First-principles data

[HSE06] CsRbH₄P₂O₈ (Pm): calculated band gap Eg = 6.72 eV
[LDA] MnFe₂Co₂ (Imm2) (remark: doubtful): calculated band gap Eg = 0.00 eV
[vdW-DF-C09] Hf₃TiC₂N₂ (110) (P4mm), 11.4 Å film: calculated band gap Eg = 0.00 eV
[PBEsol] Cd6S5Te (P3m1): formation energy per atom = -0.57 eV per atom
[PW91] Ga₃AlP₄ (Amm2) (remark: doubtful: it includes the strain energy of another functional's geometry): formation energy per atom = -0.49 eV per atom
[PBEsol] Co₂Pd (001) (Immm), 11.9 Å film: average DOS within approximately ±0.2 eV of the Fermi level = 1.147 states/eV per atom, near-EF spin polarization = -73.98 %, largest local magnetic moment (spin contribution) = 1.989 μB
[MACE-MPA-0 (machine-learned potential)] Ti₈C₅ (R-3m), point defect V_Ti[0] (4-fold site), 26-atom cell, Ti-rich: ΔEf = 5.15 eV
[vdW-DF-C09] PbSi₃Sn₄ (Cm): cell volume per atom = 30.2 Å³ per atom